Calculated properties

Task: estimate the a collision-limit estimate on ωB97M-V//PBE0-D3(BJ) result for the gas-phase reaction GaMe2(CH2SiMe3) → GaMe2 + CH2SiMe3 (remark: not checked against measurements).
Answer: log10 of an upper bound on the high-pressure rate constant in s⁻¹ (200 °C) -16.2, log10 of an upper bound on the high-pressure rate constant in s⁻¹ (300 °C) -9.9 and log10 of an upper bound on the high-pressure rate constant in s⁻¹ (400 °C) -5.5

Task: estimate the ωB97M-V//ωB97X-D3(BJ) result for gaseous TaHCl4 (name: tetrachlorohydridotantalum).
Answer: Ta 5d share of the extra electron's orbital in the relaxed anion 74 %, Cl 3p share of the extra electron's orbital in the relaxed anion 20 %, share of the extra electron's orbital in the relaxed anion that lies outside the free atoms' occupied shells 6 % and root-mean-square radius of the extra electron's orbital in the relaxed anion 1.6 Å

Q: What does rev-vdW-DF2//r2SCAN+rVV10 give for the ligand transfer F* + SiCl4 → Cl* + SiFCl3, which hands Cl to a top Si atom (originally bonded to 3 O and 1 F) on amorphous-phase SiO₂, θ(F) = 4.1 nm⁻² (1.45 nm² supercell) (remark: not checked against measurements; one patch of a glass that a learned potential made)?
A: The adsorption energy before reaction (negative if bound) is -0.45 eV, the reaction energy (from the separated reactants to the separated products) is 0.04 eV, the reaction energy (from the separated reactants to the adsorbed products, before desorption) is 0.09 eV and the desorption energy of the gaseous product is -0.05 eV.

Q: What does r2SCAN+rVV10 + spin-orbit coupling give for Cr on W's site beside a vacancy of S in free-standing monolayer 2H-WS2 (remark: such values missed their lab check)?
A: The transition level above valence band (-1/-2) is 2.46 eV, the transition level below conduction band (-1/-2) is -0.75 eV and the transition level relative to the vacuum level (-1/-2) is -3.26 eV.

Q: What does r²SCAN give for an O atom (neighbours Ga at 1.93 Å (which has 4 O), Zn at 1.94 Å (4 O), Ga at 2.16 Å (4 O), In at 2.17 Å (5 O); 2.1 Å from the defect) at an O vacancy (charge +1; the missing O was bonded to 1 Ga and 2 Zn; nearest metals Zn at 1.8 Å, Ga at 1.8 Å, Zn at 2.3 Å, Zn at 2.6 Å and Zn at 3.2 Å) in amorphous InGaZnO4 (remark: not checked against measurements; a learned potential made the glass; it may ionize in a larger cell; this form is never the stable one in HSE06)?
A: The isotropic ¹⁷O hyperfine coupling is -63.0 MHz, the principal ¹⁷O hyperfine value (smallest in size) is -53.8 MHz, the principal ¹⁷O hyperfine value (middle in size) is -54.0 MHz and the principal ¹⁷O hyperfine value (largest in size) is -81.1 MHz.

Task: estimate the rev-vdW-DF2 on r2SCAN+rVV10 geometries result for the reaction Si-CH3 + CH3OH → Si-OCH3 + CH4 of one molecule with one Si-CH3 bond in amorphous organosilicate dielectric (SiCOH) averaging 0.67 methyl groups per silicon atom (simulated as Si₂₇C₁₈O₄₅H₅₄) (bond with the minimum transition-state energy among those sampled) (remark: barely checked against measurements; the glass is a bond-switching model; probably about 0.2 eV too low, to judge by coupled cluster on molecules).
Answer: activation barrier (from the molecule's lowest state beside the bond) 1.97 eV

Q: What does r2SCAN-D4//ωB97X-D3(BJ) give for the gas-phase dissociative ionization e⁻ + GeH2(NH3) → GeH2 + NH3⁺ + 2 e⁻ (remark: not checked against measurements)?
A: The thermochemical threshold energy at 0 K is 10.96 eV.

Task: estimate the PBEsol at r2SCAN's lattice result for a complex of the N interstitial and Sb on a lattice site (Nᵢ–Sb_Si) in c-Si (charge 0, Cs symmetry, local vibrational mode: the highest of 3).
Answer: harmonic wavenumber (64-site cell, one k-point) 981 cm-1

Q: What does rev-vdW-DF2 give for one Ni atom on a free-standing pristine TaS₂ monolayer with the trigonal prismatic 1H structure (at its adsorption site) (remark: the same calculation in r2SCAN+rVV10 missed its lab check)?
A: The distance from the sheet's mid-plane is 1.76 Å.

Task: estimate the r2SCAN+rVV10 result for AlHMe2 adsorbed on bare anatase TiO2(101) (coverage 0.86 per nm², intact).
Answer: deformation energy of the surface 0.51 eV, deformation energy of the adsorbate 0.56 eV, interaction energy of the deformed adsorbate and surface -3.06 eV and nonlocal dispersion term of the adsorption energy -0.27 eV

Q: What does ωB97M-V//ωB97X-D3(BJ) give for electron-impact dissociative attachment of WS₃ gas forming WS₂ and S⁻ (remark: not checked against measurements; a ground state's spin is unsure)?
A: The thermochemical threshold energy at 0 K is 2.48 eV.

Task: estimate the transition-state theory with Eckart tunneling on ωB97M-V//ωB97X-D3(BJ) result for the ligand-exchange pathway from MoOF₄ + SiH₂Cl₂ to MoH(O)F₃ + SiHCl₂F in the gas phase (remark: not checked against measurements).
Answer: log10 of the rate constant in cm³ molecule⁻¹ s⁻¹ (100 °C, high-pressure limit) -25.4, log10 of the rate constant in cm³ molecule⁻¹ s⁻¹ (200 °C, high-pressure limit) -23.1, log10 of the rate constant in cm³ molecule⁻¹ s⁻¹ (300 °C, high-pressure limit) -21.7 and log10 of the rate constant in cm³ molecule⁻¹ s⁻¹ (400 °C, high-pressure limit) -20.6

Q: What does RPBE on rescaled r2SCAN geometries give for an unsupported (100) film with a thickness of 3.14 nm, made of Ir-Al compound IrAl (Pm3̄m) (21 atomic layers, symmetric Al termination)?
A: The density of states at the Fermi level is 0.294 states/(eV atom).

Q: What does HSE06 ΔSCF on r2SCAN geometries give for an In atom (neighbours O at 1.97, 2.11, 2.12, 2.23 and 2.26 Å; nearest metal Zn at 3.07 Å) in amorphous In-Ga-Zn oxide (In:Ga:Zn = 1:1:4) (defect-free, quenched sample 1) (remark: not checked against measurements; a learned potential made the glass)?
A: The core-level In 3d binding-energy shift (relative to its element's mean in the defect-free film) is -0.32 eV.

Task: estimate the PBE0-D3(BJ) result for gaseous [InHCl2]2.
Answer: In-H distance (centre to ligand) 1.692 Å, shortest In-Cl distance (centre to ligand) 2.313 Å, longest In-Cl distance (centre to ligand) 2.526 Å, intrinsic atomic orbital charge on the central In 0.84 e, Bader charge on the central In 1.46 e and distance between the two central atoms 3.647 Å

Q: What does ωB97M-V//ωB97X-D3(BJ) give for ion-pair production in the gas phase (e + GaCl₂(OH) → GaCl₂⁺ + OH⁻ + e) (remark: not checked against measurements)?
A: The thermochemical threshold energy at 0 K is 10.61 eV.